First-principles data

According to PET-MAD (a learned potential), the Si(0)-Si(+3)-O diffusion step of Ge at the (001)-oriented Si/SiO₂ interface (structural model A, entry no. 37, 2.33 Å Si-Si bond, 143° Si-O-Si angle) has a formation energy with respect to the atom in crystalline silicon of 3.60 eV and a total-energy change for the migration step of 1.67 eV. According to LDA (CP2K, unrelaxed, basis: double-ζ polarised, reach ang: 12, transmission mesh ang: 100), the Σ3 twist (110) molybdenum grain boundary with S substituting for Mo at the site of small atomic volume has a RA of 1.044 fΩ m². According to PET-MAD (a learned potential, free layers: 4, layers: 8), oxygen adsorbed on Ti(0001) has an O adatom adsorption energy (1/4 ML) of -7.17 eV, an O adsorption energy (θ = 1/4 → 1/2 ML) of -7.09 eV, an incremental adsorption energy of O from 1/2 to 1 ML coverage of -6.33 eV and a ν_⊥(O) at 1/4 ML of 492 cm⁻¹. At the MP2 (Psi4) level, the Al(CH₃) + H₃Sn–OH insertion reaction shows a binding energy of the pre-reaction complex of 57.07 kJ mol⁻¹, a ΔE‡ for insertion of -38.60 kJ mol⁻¹ and a ΔE of reaction of -284.87 kJ mol⁻¹. At the the mean of r²SCAN and BEEF-vdW level, chemisorbed O on 1 ML Ni/Cu(111) strained by +1.2% shows an O adatom adsorption energy (1/4 ML) of -2.67 eV, an O adsorption energy (θ = 1/4 → 1/2 ML) of -1.85 eV, an incremental adsorption energy of O from 1/2 to 1 ML coverage of -0.39 eV, a ν_⊥(O) at 1/4 ML of 455 cm⁻¹ and a ΔE_swap of the top two layers with O adsorbed of 0.35 eV atom⁻¹. At the LDA (CP2K, on a learned potential's structure) level, a (10-11) GB in Ru with C and O interstitials at sites 1 and 3 respectively shows a RA of 1.170 fΩ m². At the r²SCAN (our DFT code, unrelaxed) level, the Ga-for-Si substitution in layer 3 of a-Ti₀.₅₀(Si,Ge)0.50/Si₀.₅Ge₀.₅ interface sample 2 (site 1, NN: 2 Ge + 2 Si) shows a segregation energy with respect to a bulk site of -0.347 eV and a change in electron barrier height (ΔΦ_B,n) of 0.408 eV. At the r2SCAN level, P for Si in plane 3 (site 2, with 2 Ge and 2 Si as neighbours) at a contact of amorphous Ti0.50(Si,Ge)0.50 on Si0.5Ge0.5, sample 12 shows a volume increase due to the dopant of -0.314 Å³, an energy remaining after the dopant is removed of 0.0011 eV and an absolute residual ΔV after dopant removal of 0.32 Å³.